1. CaF<sub>6</sub>Pb (R-3): HSE06 calculated band gap E<sub>g</sub> 5.82 eV